Simulation summary

Compound	Symmetry	System	experiment	Functional	Result
MgZnSSe	P3m1	at 6 GPa	-	LDA (VWN)	directionally averaged hole effective mass (harmonic mean) 0.508 mₑ
6H-CSi	#186	+3% [0001] uniaxial strain	unstrained CSi (6H, P63mc): band gap 3.03 eV	PBE	calculated bandgap 1.92 eV
tetragonal AlGaP2	#115	-2% isotropic strain within the (001) plane	-	PBEsol	compression modulus 94 GPa
cubic HfNi2Sn	#225	same cell size and shape as TiNi2Sn	-	r2SCAN+rVV10	density of electronic states g(E) within roughly 0.2 eV on either side of the Fermi level 0.448 states/eV per atom; mean Fermi velocity ⟨vF⟩ 4.444 10⁵ m/s; largest local magnetic moment (spin contribution) 0.000 μ_B
tetragonal NRuW	#129	-	-	PBEsol	E_f -0.15 eV per atom
hcp Cd	-	-	-	PBE	resistivity–mean free path product in the basal plane 12.40 10⁻¹⁶ Ω m²; ρλ along the c-axis 12.38 10⁻¹⁶ Ω m²
Pd	Fm-3m	+0.75% biaxial strain in the (001) plane	unstrained Pd (Fm-3m): resistivity 10.8 μΩ cm (bulk value)	r²SCAN	ρ(300 K) 9.8 μΩ·cm
hexagonal AlBaSi	#187	-	-	PET-OMAD-S (machine-learned potential)	mean atomic volume 26.9 A^3/atom